Calculated properties

crystal & symmetry & case & theory & remark & result \\
\hline
Ba2TmInSe5 & Cmc21 & (010) surface, ending in Se over InSe, from the bulk band edges & r2SCAN+rVV10 & 4f levels left out & electron affinity 4.37 eV \\
diamond cubic Si & No. 227 & defect pair of a substitutional N dopant and a substitutional Sn dopant & r²SCAN & - & binding energy (positive if they attract) (N_Si(+1) + Sn_Si(0) → N_Si–Sn_Si(+1)) 0.66 eV; binding energy (positive if they attract) (N_Si(0) + Sn_Si(0) → N_Si–Sn_Si(0)) 0.41 eV; binding energy (positive if they attract) (N_Si(-1) + Sn_Si(0) → N_Si–Sn_Si(-1)) 0.37 eV \\
ordered BeTe0.5Se0.5 & No. 122 & substitutional F on the Se site, in the growth regime where the defect forms most readily & r2SCAN with HSE06 band edges & - & formation energy with Fermi level in mid gap 2.21 eV \\
rock salt PbSe & - & - & r2SCAN+rVV10 with HSE06 band edges & - & p type limit above valence band -0.74 eV; n type limit below conduction band -0.30 eV \\
In3AsSe6 & No. 2 & missing Se atom, Wyckoff position 2i (0.26, 0.95, 0.09) & DD-RSH-CAM & further charges may be stable & transition level above valence band (+2/0) 1.12 eV; transition level below conduction band (+2/0) 0.47 eV \\
beta-Ga2O3 & C2/m & N on O's site next to S on O's site & PBE0 & N_O–S_O(+5) may not be converged; the host may rearrange around N_O–S_O(+5); S_O(+4) may not be converged; the host may rearrange around S_O(+4) & binding energy (positive if they attract) (N_O(+1) + S_O(+4) → N_O–S_O(+5)) 0.85 eV \\
ordered Hf0.5Zr0.5O2 & No. 7 & defect pair of substitutional Mg on the Hf site and substitutional Mg on the Hf site, ordered mixed crystal & PBE0 & the host may rearrange around Mg_Hf–Mg_Hf(-2); Mg_Hf–Mg_Hf(-4) can rearrange into a lower defect; Mg_Hf–Mg_Hf(-4) may not be converged & transition level above valence band (-2/-4) 2.38 eV \\
Sc2SbSe(100) surface & No. 62 & top layer Sb (out of SbSe), then Sc, Sc, Se (out of SbSe), SbSe, Sc, Sc, Sc, Sc, SbSe and SbSe & r²SCAN & - & outer atoms move out from slab middle (Sb) -0.13 Å \\
3R-MoTe2 & - & missing Te atom, Wyckoff position 3a (0, 0, 0.25) & r2SCAN+rVV10 with HSE06 band edges & further charges may be stable & emission width at 300 K (hole capture at charge -1) 0.19 eV \\
Ba1.1Sr1.9V2O8 & No. 166 & random alloy & r²SCAN & The cell didn't keep the structure that is given, since the atoms of one kind of site moved 0.17 Å together, so its values are those of a distorted form & mean lengths of the given structures bonds (Sr–O) 2.75 Å; mean lengths of the given structures bonds (Ba–O) 2.81 Å \\
monoclinic ZrO2 & - & substitutional Sc on the Zr site & HSE06 & - & transition level above valence band (+2/+1) 0.56 eV; transition level below conduction band (+2/+1) 4.64 eV; transition level above valence band (+1/-1) 0.81 eV; transition level below conduction band (+1/-1) 4.39 eV \\
KNaSmTaO5 & No. 129 & substitutional Ni on the Ta site, in the growth regime where the defect forms most readily & r2SCAN with HSE06 band edges & further charges may be stable & formation energy with Fermi level at valence band top (charge 0) 1.92 eV; formation energy with Fermi level at valence band top (charge -1) 3.37 eV; formation energy with Fermi level at valence band top (charge -2) 6.09 eV; formation energy with Fermi level at valence band top (charge -3) 10.00 eV; formation energy with Fermi level at valence band top (charge -4) 15.63 eV \\
Cu3TaTe4 & P-43m & - & r2SCAN+rVV10 with HSE06 band edges & - & p type limit above valence band -0.28 eV; n type limit below conduction band 0.25 eV \\
Ba3Al2F12 & Pnnm & S on F's site, site 4g at 0.04 0.86 0 & r2SCAN with HSE06 band edges & further charges may be stable & zero phonon line (hole capture at charge -1) 4.95 eV; relaxation energy (hole capture at charge -1) 1.29 eV; mean phonon energy (hole capture at charge -1) 34 meV; lower bound on the Huang Rhys factor (hole capture at charge -1) 37.7; classical barrier to nonradiative capture (hole capture at charge -1) 2.59 eV; emission peak if radiative (hole capture at charge -1) 3.66 eV \\
BaNdGaO4 (barium neodymium gallium oxide) & No. 19 & substitutional K on the Ba site, in the growth regime where the defect forms most readily & r2SCAN with HSE06 band edges & - & formation energy with Fermi level in mid gap -0.42 eV \\
Ba2GeP2 & No. 14 & missing Ge atom & r2SCAN+rVV10 with HSE06 band edges & - & unpaired electrons (charge +2) 0.00; unpaired electrons (charge +1) 1; unpaired electrons (charge 0) 0.00; unpaired electrons (charge -1) 1 \\